{"formula": "HfNb₂ON₄", "sg": "Cmc2₁", "xc": "DFT (r2SCAN)", "density [g/cm3]": 6.88, "signed distance to the hull of all other phases (positive above) [meV per atom]": 36, "atomisation energy per atom [eV atom⁻¹]": 6.83}